Computed values

We ran MACE-MPA-0 (machine-learned potential) on Cs2AgGaCl6 [P-3m1] and found that its bulk elastic modulus is 11 GPa.
When ZrTiSi2 [Pmn2_1] is calculated with PET-OMat-S (machine-learned potential), the bulk elastic modulus is 140 GPa.
When TiHf2NbC4 [C2/m] is calculated with DFT-PBEsol, the bulk elastic modulus is 271 GPa.
We ran PET-OMAD-S+D3(BJ) (machine-learned potential) on Y2Sc3InN6 [Cm] and found that its bulk elastic modulus is 189 GPa.
We ran SevenNet-l3i5 (machine-learned potential) on Ga3Al2PAs4 [R3m] and found that its bulk elastic modulus is 63 GPa.
We ran PET-OMat-S (machine-learned potential) on In3Al2P3As2 [Cm] and found that its bulk elastic modulus is 62 GPa.
We ran PET-OMAD-S (machine-learned potential) on Cd4ZnSeS4 [Cm] and found that its bulk elastic modulus is 60 GPa.
When Li2TaNbO6 [R-3] is calculated with DFT-PBEsol, the bulk elastic modulus is 147 GPa.
When SrCa2F6 [I4/mmm] is calculated with PET-MAD-S 1.6 (machine-learned potential), the bulk elastic modulus is 81 GPa.
We ran SevenNet-l3i5 (machine-learned potential) on yttrium niobate [P2_1] and found that its bulk elastic modulus is 139 GPa.
When Hf3Ti2N5 [C2/m] is calculated with DFT-PBE, the bulk elastic modulus is 253 GPa.
We ran SevenNet-0 (machine-learned potential) on Cu2Ti3CrS8 [R-3m] and found that its bulk elastic modulus is 90 GPa.
When Zn2HfGeO6 [R3] is calculated with DFT-PBEsol, the bulk elastic modulus is 212 GPa.
When Mg2CdZnO4 [P3m1] is calculated with MACE-MPA-0+D3(BJ) (machine-learned potential), the bulk elastic modulus is 115 GPa.
When Sn4SeS7 [P3m1] is calculated with PBE+D3, the bulk elastic modulus is 33 GPa.
We ran GFN1-xTB (tight binding) on TiS3 [P21/m] (remark: doubtful) and found that its bulk elastic modulus is 59 GPa.
When ZrSnS4 [P2/m] is calculated with PET-OMat-S+D3(BJ) (machine-learned potential), the bulk elastic modulus is 40 GPa.
When tantalum tetratelluride [P4/mcc] is calculated with DFT-r2SCAN, the bulk elastic modulus is 39 GPa.
When Cd3ZnSe2S2 [Pmm2] is calculated with PET-OMat-S+D3(BJ) (machine-learned potential), the bulk elastic modulus is 57 GPa.
We ran DFT-PBE on Ba3Sr [Fm-3m] and found that its bulk elastic modulus is 8 GPa.
When diphosphorus trisulfide [C2/m] is calculated with PBE+D3(BJ), the bulk elastic modulus is 28 GPa.
When Hf2ZrS4Se2 [Cm] is calculated with PBE+D3(BJ), the bulk elastic modulus is 38 GPa.
When NbSiC2 [R3m] is calculated with PET-OMAD-S (machine-learned potential), the bulk elastic modulus is 196 GPa.
When In2GaAlSbAs3 [Pmm2] is calculated with PET-OMat-S (machine-learned potential), the bulk elastic modulus is 51 GPa.
We ran PET-OMat-S (machine-learned potential) on cubic sodium selenoantimonate and found that its bulk elastic modulus is 17 GPa.
We ran DFT-PBEsol on In3GaP4 [Pm] and found that its bulk elastic modulus is 70 GPa.
We ran PET-OMat-S (machine-learned potential) on Hf2Nb4B5 [C2] and found that its bulk elastic modulus is 187 GPa.
We ran DFT-PBE on Al4AsP2Sb [Amm2] and found that its bulk elastic modulus is 68 GPa.
When Li2HgI4 [P-42m] is calculated with PET-OMat-S (machine-learned potential), the bulk elastic modulus is 11 GPa.
We ran PET-OMAD-S+D3(BJ) (machine-learned potential) on AlB3N2P2 [Cm] and found that its bulk elastic modulus is 67 GPa.
When PbSnSSe [R3m] is calculated with DFT-PBEsol, the bulk elastic modulus is 58 GPa.
When InGaNAs [Pm] is calculated with SevenNet-l3i5 (machine-learned potential), the bulk elastic modulus is 68 GPa.